| Compound | Symmetry | System | Theory | Energy of formation [eV per atom] | lab value |
|---|---|---|---|---|---|
| Hf2VMo3 | R-3m, no. 166 | - | PBE | -0.2 | - |
| Ba2InO3Cl | P4/nmm | - | PBE | -2.3 | - |
| Cd2VO3(PO4) | Cm, no. 8 | - | r2SCAN+U | -2.2 | - |
| Li3Tl2 | R-3m | - | r2SCAN | -0.3 | - |
| Li3ReO5 | P-1, no. 2 | - | PBE | -1.9 | - |
| guyanaite (chromium oxyhydroxide) | Pmn2_1, no. 31 | - | r2SCAN+rVV10 | -2.0 | Cr2O3(H2O) (phase not stated): formation enthalpy = -358 kcal/mol (298 K) |
| Cs3V2Br9 | P63/mmc | - | r2SCAN+U | -1.5 | - |
| Li7Sn | Im-3m, no. 229 | - | r2SCAN | -0.2 | - |
| IrSBr | Pmmn, no. 59 | - | optB86b-vdW | -0.3 | - |
| potassium germanium bromide (KGeBr3) | Imma, no. 74 | - | r2SCAN+rVV10 | -1.1 | - |
| NaCuSnSe2 | P4/nmm, no. 129 | - | HSEsol | -0.6 | - |
| TlHg5Cl11 | C2/m, no. 12 | - | PBE | -0.7 | - |
| LaBi3Fe4O12 | R3 | - | r2SCAN+U | -1.8 | - |
| CuIrF7 | C2/m, no. 12 | - | r2SCAN | -1.7 | - |
| Ta5Ni2Ge3 | P21/m | - | r2SCAN | -0.3 | - |
| TlBiO2 | C2/c, no. 15 | - | r2SCAN+rVV10 | -1.1 | - |
| CaMgN2 | P6_3/mmc, no. 194 | - | HSE06 | -0.4 | - |
| Hf9Re4As | P63/mmc | - | r2SCAN | -0.5 | - |
| BaPd2As2 | I4/mmm, no. 139 | - | r2SCAN | -0.9 | - |
| Co3BeP2 | P212121 | - | r2SCAN | -0.3 | - |
| B1 chromium nitride | - | no spin | PBE | -0.2 | CrN (Fm-3m): formation enthalpy = -29.8 kcal/mol, or -0.646 eV/atom (298 K) |
| KClF2 | R-3m | - | PBE | -1.7 | - |
| HfMo2Te2O12 | P-42_1c, no. 114 | - | r2SCAN | -2.0 | - |
| RbSnF3 | R3m | - | rev-vdW-DF2 | -2.6 | - |